crystal, space group, method, result
K3Be2F7, C2, r2SCAN+rVV10, "lowest optical vibration at Γ 34 cm⁻¹; highest vibration at Γ, with the longitudinal shift 966 cm⁻¹"
Na₂CuP, "Cmcm, #63", r2SCAN+rVV10, "lowest optical vibration at Γ 109 cm⁻¹; highest vibration at Γ, with the longitudinal shift 400 cm⁻¹"
SrZrN₂, "R3̄m, #166", r2SCAN+rVV10, "lowest optical vibration at Γ 95 cm⁻¹; highest vibration at Γ, with the longitudinal shift 603 cm⁻¹; mean frequency of the polar vibrations 114 cm⁻¹"
sodium magnesium phosphate, "Pca2₁, #29", r2SCAN+rVV10, "lowest optical vibration at Γ 39 cm⁻¹; highest vibration at Γ, with the longitudinal shift 1144 cm⁻¹"
BaHSBr, "R3m, #160", r2SCAN+rVV10, "lowest optical vibration at Γ 33 cm⁻¹; highest vibration at Γ, with the longitudinal shift 2750 cm⁻¹; mean frequency of the polar vibrations 46 cm⁻¹"
Li2SnO2, P21/m, r2SCAN+rVV10, "lowest optical vibration at Γ 69 cm⁻¹; highest vibration at Γ, with the longitudinal shift 799 cm⁻¹"
Ba₂YPO₆, "Fm3̄m, #225", r2SCAN+rVV10, "lowest optical vibration at Γ 137 cm⁻¹; highest vibration at Γ, with the longitudinal shift 769 cm⁻¹"
Li₂SiS₃, "Cmc2₁, #36", r2SCAN+rVV10, "lowest optical vibration at Γ 92 cm⁻¹; highest vibration at Γ, with the longitudinal shift 640 cm⁻¹; mean frequency of the polar vibrations 326 cm⁻¹"
Ba2GeSb4S10, P42/mbc, r2SCAN+rVV10, "lowest optical vibration at Γ 38 cm⁻¹; highest vibration at Γ, with the longitudinal shift 402 cm⁻¹; mean frequency of the polar vibrations 87 cm⁻¹"
silver bismuth disulfide, "R3̄m, #166", r2SCAN+rVV10, "lowest optical vibration at Γ 65 cm⁻¹; highest vibration at Γ, with the longitudinal shift 258 cm⁻¹; mean frequency of the polar vibrations 91 cm⁻¹"
K₂(BF₄)F, "P2₁/c, #14", r2SCAN+rVV10, "lowest optical vibration at Γ 21 cm⁻¹; highest vibration at Γ, with the longitudinal shift 1146 cm⁻¹"
thallous oxide, "P3̄m1, #164", r2SCAN+rVV10, "lowest optical vibration at Γ 44 cm⁻¹; highest vibration at Γ, with the longitudinal shift 392 cm⁻¹; least principal static permittivity 16.43"